{"formula": "α-PbO2-type TiO2 with 2 W for Ti and 1 Ti vacancy in 8 formula units", "case": "relaxed to zero stress, lowest-energy configuration sampled", "xc": "r2SCAN+rVV10", "remark": "this method missed its lab check; these methods wrongly put other TiO2 phases below rutile; the α-PbO2-type cell's phonons weren't tested", "total-energy difference (this phase minus rutile) [meV per formula unit]": 31.2}
{"formula": "third transition state in the aqueous cleavage of the Si-O bond of Si(OSiH3)(OH)2-OSiH3 (a cluster model of SiO2) by water", "case": "3 further explicit waters, in pure water, associative path; at this point: H transfer", "xc": "ωB97M-V/SMD//B3LYP-D4", "WBI of the Si–O bond to the leaving group": 0.41, "intrinsic atomic orbital partial charge on the central silicon atom [e]": 1.86, "IAO partial charge of the leaving oxygen atom [e]": -0.91}